Calculated properties

crystal & system & functional & remark & ¹⁷O quadrupolar coupling constant C_Q [MHz] & asymmetry parameter η of the electric field gradient tensor \\
\hline
InGaZnO4 (amorphous) & O atom (bonded to 3 In and 1 Zn; 3.87 Å from the defect) at interstitial H (charge -1; as H on metal; nearest metals Zn at 1.7 Å, In at 1.8 Å, Zn at 2.8 Å, In at 2.8 Å and Ga at 2.9 Å) & r2SCAN meta-GGA & such values missed their lab check; a learned potential made the glass; usually not the lowest form at this charge & 3.37 & 0.59 \\